{"formula": "a-SiO2 (4.1 F/nm²)", "case": "band of the Si-F stretch of F bonded to Si (4 modes per cell), 1.5 nm² cell", "xc": "rev-vdW-DF2", "remark": "such values missed their lab check in r2SCAN+rVV10; one small patch, and a learned potential made the glass", "intensity-weighted average harmonic wavenumber [cm-1]": 923}